First-principles data

r²SCAN with HSE06 band edges gives interstitial Al in ordered Ga0.5Al0.5P in I-42d a zero-phonon line energy E_ZPL for capture of an electron by the defect with charge +3 of 1.41 eV, a reorganization energy for electron capture by the q = +3 defect of 0.08 eV, a peak emission energy Eem for electron capture at charge +3 (if radiative) of 1.33 eV and a PL band width W(300 K) for electron capture by the +3 state of 0.15 eV.
r²SCAN+rVV10 predicts that K8I3Br4 in C2/m has a first-neighbor distance r(K–Br) of 3.30 angstrom and a first-neighbor distance r(K–I) of 3.39 angstrom.
r²SCAN with HSE06 band edges predicts that Mg on the Cu site in chalcopyrite CuBS2 has a transition level (+/−) above Ev of 2.55 eV and a transition level (+/−) below Ec of 0.22 eV.
r²SCAN+rVV10 shifted to the HSE06 gap predicts that Rb4PtP2 in R-3m has an absorption coefficient at 589 nm from direct transitions of 28 per μm.
r²SCAN+SOC gives holes in WMoSe4 in P-3m1 (remark: The undoped crystal's own electrons and holes change the coefficient by 10 μV/K or more up to 10¹⁸ per cm³ at 900 K, and the second set's often at heavier doping and lower temperature too. Those values hang on the gap, and on giving electrons and holes the same relaxation time. r2SCAN usually makes a gap too narrow. HSE06 gives these bands a gap of 1.31 eV) a (S²σ/τ)_max at T = 300 K of 5.6 ×10¹⁰ W/(m K² s), a (S²σ/τ)_max at T = 600 K of 15 ×10¹⁰ W/(m K² s) and a (S²σ/τ)_max at T = 900 K of 27 ×10¹⁰ W/(m K² s).
r²SCAN gives Zr2MnRu in Fm-3m a Curie temperature of 912 K, a mean-field critical temperature of 1030 K, a Curie-Weiss temperature θCW of 1030 K, an energy span of the magnon dispersion of 376 meV, a spin wave stiffness D of 1570 meV Å² and a micromagnetic exchange stiffness of 20 pJ/m.
r²SCAN+SOC predicts that MnRhGa2 in P4/mmm has a MAE per unit volume of 0.27 MJ/m³ and a magnetic anisotropy energy (MAE) of 0.092 meV per magnetic atom.
r²SCAN with HSE06 band edges gives a N antisite on the B site in Sr2BN2F in Pnma (under the most favorable growth conditions for the defect) (remark: further charges may be stable) a defect formation energy at the valence band maximum (q = +2) of -1.10 eV, a defect formation energy at the valence band maximum (q = +1) of 0.21 eV and a defect formation energy at the valence band maximum (q = 0) of 1.50 eV.